DFT results

the ordered In0.5Al0.5N (110) surface [I-42d] (t_film = 10.0 Å) was studied in r²SCAN+D3(BJ), where its valence band maximum below the vacuum level equals 5.51 eV.